First-principles data

crystal	space group	system	theory	remark	result	lab value
3R-Ta2CS2	R-3m	+3% biaxial strain in the (0001) plane	r2SCAN+rVV10	-	electronic density of states near the Fermi level (within about 0.2 eV) 0.270 states/eV per atom	-
ordered In0.5Ga0.5As0.5Sb0.5	Pmmn	on the lattice of InAlAsSb	N12	doubtful	electronic density of states near the Fermi level (within about 0.2 eV) 0.392 states/eV per atom	-
Ga3Pd2U	P6/mmm	-	HISS	not the ground state	electronic density of states near the Fermi level (within about 0.2 eV) 0.272 states/eV per atom; spin polarization near the Fermi level -9.50 %; maximum site-projected spin moment 2.624 μB	Ga3Pd2U (BaB2Pt3 type, P63/mmc): ordered moment 0.5 μB (for U, neutron diffraction)
PoCl2	P4/mmm	started as P4/mmm	MS1	-	electronic density of states near the Fermi level (within about 0.2 eV) 0.494 states/eV per atom; Fermi velocity averaged over the Fermi surface 8.304 10⁵ m/s	-
Ir2TaMg	Fm-3m	-	LDA	-	electronic density of states near the Fermi level (within about 0.2 eV) 0.906 states/eV per atom; Fermi velocity averaged over the Fermi surface 3.184 10⁵ m/s	-
Al3Fe4	I4/mmm	-	PBEsol	-	electronic density of states near the Fermi level (within about 0.2 eV) 0.678 states/eV per atom; spin polarization near the Fermi level -21.21 %; maximum site-projected spin moment 2.077 μB	-
CoFe2LuC	P4/mmm	on the lattice of ScFe2CoC	rVV10	doubtful: a control may not isolate what it is meant to, or may not be quite as described	electronic density of states near the Fermi level (within about 0.2 eV) 1.014 states/eV per atom; spin polarization near the Fermi level -19.36 %	-
Pd8Te	I4/mmm	-	BEEF-vdW	-	electronic density of states near the Fermi level (within about 0.2 eV) 1.049 states/eV per atom	-
Ti2LaB2	I4/mmm	-	WC+SOC	-	electronic density of states near the Fermi level (within about 0.2 eV) 0.766 states/eV per atom	-
Ir4Ni3	I4/mmm	-	r2SCAN	-	electronic density of states near the Fermi level (within about 0.2 eV) 1.189 states/eV per atom	-
Pt4FePd3	P4/mmm	-	OFR2	-	electronic density of states near the Fermi level (within about 0.2 eV) 1.372 states/eV per atom; spin polarization near the Fermi level -2.87 %; maximum site-projected spin moment 3.106 μB	-
Al2FeV3C2	P3m1	-1% biaxial strain in the (0001) plane	SOGGA	-	electronic density of states near the Fermi level (within about 0.2 eV) 0.502 states/eV per atom; spin polarization near the Fermi level -20.11 %; maximum site-projected spin moment 1.507 μB	-
GaZnTiZr	I-4m2	-3.6% biaxial strain in the (001) plane	AM05	-	electronic density of states near the Fermi level (within about 0.2 eV) 0.779 states/eV per atom; Fermi velocity averaged over the Fermi surface 3.773 10⁵ m/s	-
MnP-type nickel germanide	-	+0.75% shear strain between [010] and [100]	vdW-DF2	-	electronic density of states near the Fermi level (within about 0.2 eV) 0.324 states/eV per atom	-
ordered RhPdSb0.5As0.5	P4mm	+1% uniaxial strain along [110]	MS-B86bl	-	electronic density of states near the Fermi level (within about 0.2 eV) 0.160 states/eV per atom	-
Co3CuIn4	P3m1	-	r2SCAN+rVV10	doubtful	electronic density of states near the Fermi level (within about 0.2 eV) 0.708 states/eV per atom; spin polarization near the Fermi level -57.05 %	-
ZnNi2Co	P4/mmm	-	PBEsol+SOC	-	electronic density of states near the Fermi level (within about 0.2 eV) 1.352 states/eV per atom; maximum site-projected spin moment 1.497 μB; magnitude of the largest atomic orbital magnetic moment 0.110 μB	-
PbCu7	Fm-3m	-	PBEsol	-	electronic density of states near the Fermi level (within about 0.2 eV) 0.301 states/eV per atom	-
InZr2N	P63/mmc	-1.6% biaxial strain in the (0001) plane	HISS	-	electronic density of states near the Fermi level (within about 0.2 eV) 0.329 states/eV per atom; ΔE vs. the undeformed cell 8.150 meV per atom; ⟨σ_∥⟩ (tension positive) -4.541 GPa	-
Ni5PdPtFe	P4/mmm	-	TM	-	electronic density of states near the Fermi level (within about 0.2 eV) 1.000 states/eV per atom; spin polarization near the Fermi level -59.74 %; maximum site-projected spin moment 2.918 μB	-
Ni6FeMn	P4/mmm	-	PBEsol	-	electronic density of states near the Fermi level (within about 0.2 eV) 0.779 states/eV per atom; spin polarization near the Fermi level -31.19 %; maximum site-projected spin moment 3.232 μB	-
AuBiF6	Fm-3m	-	LDA	-	electronic density of states near the Fermi level (within about 0.2 eV) 0.441 states/eV per atom	-
Cu3AsSe4	P-43m	-3% uniaxial strain along [001], other dimensions held	MVS	-	electronic density of states near the Fermi level (within about 0.2 eV) 0.269 states/eV per atom	-
AuSrGe2	Cmcm	+2% biaxial strain in the (001) plane, other dimensions held	PBEsol	-	electronic density of states near the Fermi level (within about 0.2 eV) 0.388 states/eV per atom; ΔE vs. the undeformed cell 7.472 meV per atom; ⟨σ_∥⟩ (tension positive) 2.621 GPa	-